DFT (r2SCAN) predicts that Ca2Pd6As3 (space group P-62m) has a formation enthalpy of -0.77 eV/atom.

SevenNet-l3i5 (machine-learned potential) predicts that monoclinic SnHfGe2O7 (space group C2, #5) has a formation enthalpy of -2.07 eV/atom.